Calculated properties

scission of surface-bound Rh(CH2CHCH2)(CO)2 into surface-bound Rh(CH2CHCH2)(CO) and CO on Rh(111) predosed with O to 7.9 atoms/nm², simulation cell of 1.01 nm² in the surface plane / rev-vdW-DF2 (remark: the saddle has no imaginary mode on a rigid slab; the layer rearranges into a higher form than its reference, and a lower one may exist; the search may have missed a lower arrangement of the layer) / stretched Rh-C bond length in the TS geometry (bond breaking) 3.48 Å / total net Bader charge of the adsorbed species in the TS geometry 0.26 e / zero-point energy contribution to the forward activation barrier -0.01 eV
reaction Rh(CH2CHCH2)(CO)2* → Rh(CO)2* + CH2CHCH2* on Si-terminated MnP-type RhSi(011) (axes b < a < c) precovered with 20.2 Rh per nm², simulation cell of 1.58 nm² in the surface plane / rev-vdW-DF2 (remark: the surface itself rearranges) / stretched Rh-C bond length in the TS geometry (bond breaking) 2.38 Å / abs(ν_imag) at the TS, rigid slab 76 1/cm / total net Bader charge of the adsorbed species in the TS geometry -0.44 e / zero-point energy contribution to the forward activation barrier -0.03 eV